DFT results

Crystal & Space group & System & Theory & Remark & ω_harm [cm⁻¹] & Harmonic frequency with ²⁶Mg replacing ²⁴Mg at the defect's Mg site [cm⁻¹] \\
\hline
4H-SiC & P63mc & As on Si's site next to Mg on Si's site, 4H polytype, charge +1, Cs symmetry, local vibrational mode: the 4th highest of 4, mostly of atoms other than the defect's Mg, in a phonon gap & DFT (r2SCAN) & its lab check passed, but had no case like this & 650 & 650 \\